Calculated properties

1. ordered In0.5Al0.5P0.375As0.625 in Cm, neutral As antisite on the P site (next to 3 Al and 1 In), 32-atom cell, chemical potentials of the pure elements: SCAN (remark: doubtful: it includes the strain energy of another functional's geometry) formation energy E_f 0.14 eV